With r2SCAN+rVV10, we obtain for the reaction Ge-O + HBr → Ge-Br + H-O of one molecule with one Ge-O bond in GeO2 in the amorphous state (in the activated complex for reaction at Ge in 4-fold O coordination, cleaving a typical 1.74 Å bond to O that links 2 Ge at an angle of 127°) (remark: a learned potential made the glass; the attacked bond doesn't fully break; a higher saddle may lie on the way) an internuclear distance r between the attacked germanium and the leaving oxygen of 1.94 Å, a d(Ge–Br) between the attacked atom and the Br from the molecule of 2.76 Å, a separation between the incoming molecule's Br and the transferred H of 2.58 Å and a distance between the leaving O and the transferred H of 0.99 Å.